First-principles data

bare (10$\bar{1}$0) face of beta-Si$_3$N$_4$, B atom (in BCl2; bonded to 2 Cl, and to N of the surface) of reacted BCl3 (split into BCl2 (on N) and Cl (on Si)), θ = 0.76 nm⁻² | r2SCAN+rVV10 (remark: other products may be lower) | distance from B to its nearest bonded Cl neighbour: 1.75 Å | maximum B–Cl bond length: 1.79 Å | d(B–N_surf): 1.42 Å | height along the surface normal, measured from the adsorbate-free slab's topmost heavy atom: 1.4 Å